First-principles data

Q: What does DFT (PBE) give for GaInPSb (P3m1, trigonal) (-2.4% (0001) biaxial strain)?
A: The energy relative to the unstrained cell is 13.00 meV/atom and the mean in-plane stress, positive in tension is -3.152 GPa.

Q: What does WC give for AgLi (P3m1, trigonal) (under uniaxial strain of +2% in the [11-20] direction) (remark: doubtful)?
A: The energy relative to the unstrained cell is 0.068 meV/atom.

Q: What does PET-MAD-S 1.6 (machine-learned potential) give for cuprous oxide (Pn-3m, cubic) (+2.4% (110) biaxial strain)?
A: The energy relative to the unstrained cell is 2.231 meV/atom and the mean in-plane stress, positive in tension is 1.241 GPa.

Task: estimate the rigid-ion Morse (force field) result for GeO8Sn3 (Immm, orthorhombic) (applied [010]–[100] shear of +2.25%).
Answer: energy relative to the unstrained cell 2.820 meV/atom and shear stress 3.551 GPa

Task: estimate the DFT (PBEsol) result for KSn2AsBr2 (P-6m2) (+2.4% shear strain between [0001] and [11-20]).
Answer: energy relative to the unstrained cell 1.003 meV/atom and shear stress 0.451 GPa

Task: estimate the PET-OMAD-S (machine-learned potential) result for C40 VSi2 (P6222) (+2% biaxial strain in the (0001) plane).
Answer: energy relative to the unstrained cell 10.85 meV/atom and mean in-plane stress, positive in tension 6.690 GPa

Task: estimate the MACE-MPA-0 (machine-learned potential) result for Y2Ni3PCl (R3m) (+2% uniaxial strain along [0001]) (remark: doubtful: it relaxed to a cell whose proportions differ from the given one's by over 8%).
Answer: energy relative to the unstrained cell 0.559 meV/atom and uniaxial stress, positive in tension 0.436 GPa

Task: estimate the EAM (force field) result for Co5Fe6Ni (Cmmm, orthorhombic) (+2% (100) biaxial strain).
Answer: energy relative to the unstrained cell 3.374 meV/atom and mean in-plane stress, positive in tension 2.457 GPa

Q: What does PET-OMat-S (machine-learned potential) give for CCaFKO3 (P-6m2, hexagonal) (-1.2% (0001) biaxial strain)?
A: The energy relative to the unstrained cell is 1.561 meV/atom and the mean in-plane stress, positive in tension is -1.448 GPa.

Task: estimate the DFT (PBEsol) result for an ultrathin sheet of BiSbTe3 (in-plane strain: +0.75%, biaxial).
Answer: energy relative to the unstrained cell 0.808 meV/atom and mean in-plane stress, positive in tension 0.543 N/m

Q: What does DFT (PBEsol) give for KMgN2Sc (P-4m2, tetragonal) (under uniaxial strain of +1.6% in the [001] direction)?
A: The energy relative to the unstrained cell is 1.008 meV/atom and the uniaxial stress, positive in tension is 1.045 GPa.

Q: What does GFN1-xTB (tight binding) give for CoNi3Si8 (C2/m) (-2% biaxial strain in the (100) plane)?
A: The energy relative to the unstrained cell is 5.155 meV/atom and the mean in-plane stress, positive in tension is -2.645 GPa.

Q: What does GFN1-xTB (tight binding) give for hcp ruthenium (P63/mmc, hexagonal) (ε_biax = +1% in the (0001) plane, all other strains zero)?
A: The energy relative to the unstrained cell is 4.586 meV/atom and the mean in-plane stress, positive in tension is 4.861 GPa.

Task: estimate the MACE-MPA-0 (machine-learned potential) result for K4SnO4 (P-1) (-1.5% biaxial strain in the (001) plane).
Answer: energy relative to the unstrained cell 1.549 meV/atom and mean in-plane stress, positive in tension -0.787 GPa

Q: What does r2SCAN meta-GGA give for Si3Sn (P-4m2, tetragonal) (+1.6% (001) biaxial strain)?
A: The energy relative to the unstrained cell is 5.163 meV/atom and the mean in-plane stress, positive in tension is 2.158 GPa.

Q: What does DFT (PBE) give for Cd4SeTe3 (P3m1, trigonal) (+1% (0001) biaxial strain)?
A: The energy relative to the unstrained cell is 1.148 meV/atom and the mean in-plane stress, positive in tension is 0.645 GPa.

Q: What does vdW-DF-C09 give for C2NbSc (R-3m, rhombohedral) (ε_biax = +1% in the (0001) plane, all other strains zero) (remark: doubtful: it includes the strain energy of another functional's geometry)?
A: The energy relative to the unstrained cell is 10.61 meV/atom.

Task: estimate the DFT-LDA result for rock salt zinc oxide (+3% (001) biaxial strain).
Answer: energy relative to the unstrained cell 14.50 meV/atom and mean in-plane stress, positive in tension 7.647 GPa

Task: estimate the SevenNet-l3i5 (machine-learned potential) result for Al2GaO6Y (R32, rhombohedral) (ε_biax = +3% in the (0001) plane, all other strains zero).
Answer: energy relative to the unstrained cell 26.12 meV/atom and mean in-plane stress, positive in tension 12.21 GPa

Task: estimate the SevenNet-l3i5 (machine-learned potential) result for manganese telluride (P63/mmc, hexagonal) (-1% (0001) biaxial strain) (remark: doubtful: it relaxed to a cell whose proportions differ from the given one's by over 8%).
Answer: energy relative to the unstrained cell 1.305 meV/atom and mean in-plane stress, positive in tension -0.902 GPa

Q: What does PET-OMAD-S (machine-learned potential) give for cubic zinc telluride (under uniaxial strain of +0.8% in the [001] direction)?
A: The energy relative to the unstrained cell is 0.268 meV/atom and the uniaxial stress, positive in tension is 0.362 GPa.

Q: What does DFT (PBE) give for lithium metagermanate (Cmc21, orthorhombic) (ε_biax = +1% in the (010) plane, all other strains zero)?
A: The energy relative to the unstrained cell is 1.129 meV/atom and the mean in-plane stress, positive in tension is 1.607 GPa.

Q: What does PET-OMAD-S (machine-learned potential) give for Si4TaTiZr2 (Pmm2, orthorhombic) (under uniaxial strain of +1.6% in the [010] direction)?
A: The energy relative to the unstrained cell is 1.953 meV/atom and the uniaxial stress, positive in tension is 2.450 GPa.

Q: What does PET-OMAD-S (machine-learned potential) give for Ag2In (Pmm2, orthorhombic) (ε_biax = +2.4% in the (100) plane, all other strains zero)?
A: The energy relative to the unstrained cell is 10.07 meV/atom and the mean in-plane stress, positive in tension is 3.292 GPa.